polar orthorhombic (Pca21) HfO2 with Y on 6.25% of the cation sites and compensating vacancies on 1.56% of the O sites, with the dopants filling adjacent cation planes in turn, normal to the polar phase's b axis, stress-free, Hf30Y2O63 cell, uniform polarization reversal with the polar and spacer layers swapping roles; r²SCAN+rVV10 (remark: not checked against measurements); energy of the switched state referenced to the as-built state, dopants staying on the same sites 8.3 meV per formula unit; half the switched polarization along c 49.9 μC/cm²
vacancy at a Sn site in free-standing monolayer puckered SnSe; hybrid DFT (HSE06) (remark: such sites, shapes and spins missed their lab check); μ$_{spin}$, net, at charge +2 0.0 μB; μ$_{spin}$, net, at charge +1 1 μB; μ$_{spin}$, net, at charge 0 0.0 μB; μ$_{spin}$, net, at charge -2 0.0 μB
Si(100)-(2×1), with one H on each dimer atom, after adsorbing 5.1 HF per nm², 1.18 nm² cell; r²SCAN+rVV10 (remark: a rebuilt layer, which a real surface needn't reach); N$_{broken}$ (back bonds, per cell) 9
amorphous multicomponent oxide with In, Ga and Zn cations in a mole ratio of 2:2:1, In atom (bonded to 5 O; 2.60 Å from the defect) at interstitial H (charge +1; as a hydroxyl; nearest metals In at 2.4 Å, In at 2.6 Å, Ga at 2.7 Å, In at 3.1 Å and In at 3.3 Å); DFT (r2SCAN) (remark: such values missed their lab check, which had only other elements; a learned potential made the glass; includes a lasting rearrangement of the glass); ¹¹⁵In quadrupolar coupling constant C_Q 225 MHz; electric field gradient asymmetry parameter 0.56